Simulation summary

| Crystal | Space group | Case | Method | Density of states within about 0.4 eV of the Fermi level [states/eV per atom] |
|---|---|---|---|---|
| ZrAgAl | P6₃/mmc | Hg-on-Al substitution (Hg_Al), 1 in 12 | SCAN+rVV10 | 0.674 |